r²SCAN predicts that AlMgSr (space group Imm2, #44) has a magnetic moment of 0.05 μB per atom.
r²SCAN predicts that CoRh3 (space group P-6m2) has a magnetic moment of 0.00 μB per atom.
r²SCAN gives Co5CeP3 (space group Pnma, #62) a magnetic moment of 0.00 μB per atom.
r²SCAN gives CuCo2La4 (space group Cmcm, #63) a magnetic moment of 0.00 μB per atom.
r²SCAN gives Ru3Fe3V2 (space group R3m, #160) a magnetic moment of 1.21 μB per atom.
r²SCAN predicts that Ir4MnY2Si3 (space group P-4m2, #115) has a magnetic moment of 0.00 μB per atom.
r²SCAN predicts that AgRuF7 (space group P21/c) has a magnetic moment of 0.00 μB per atom.
r²SCAN gives Cd2CuAgF8 (space group P-1, #2) a magnetic moment of 0.00 μB per atom.